Computed values

When CuNi3In4 [Im-3m] is calculated with r²SCAN+rVV10, the calculated electronic band gap is 0.0 eV. We ran HISS+SOC on CdN6 [C2] and found that its average electron effective mass is 1.01 mₑ. When Si2C3 [I-4m2] (at 2.5 GPa) is calculated with PET-OMat-S (machine-learned potential), the Tr(κL)/3 at 300 K is 71.82 W/m·K, the κ_lat ⊥ c at 300 K is 78.60 W/m·K and the mean phonon thermal conductivity κph at 300 K, excluding phonon-isotope scattering is 76.04 W/m·K. We ran DFT (PBEsol) on Cs2Cd2SPo2 [C2/m, monoclinic] (remark: without LO-TO splitting) and found that its ω_max(Γ) is 314 1/cm. We ran DFT (PBEsol) on Al2PAs [Pmc2_1, orthorhombic] (+1.5% [100] uniaxial strain) and found that its calculated minimum direct energy gap is 1.494 eV. We ran r2SCAN meta-GGA on Mg3Cd2ZnS6 [P3m1] (remark: doubtful) and found that its lattice thermal conductivity in the c direction at 300 K is 4.164 W/m·K. When ZnC4H4Se4 [C2, monoclinic] is calculated with r2SCAN meta-GGA (remark: doubtful), the direction-averaged hole mass mh (harmonic mean) is 2.277 mₑ. We ran r2SCAN meta-GGA on Al2W5 [R-3m] and found that its V/N is 16 Å3/atom.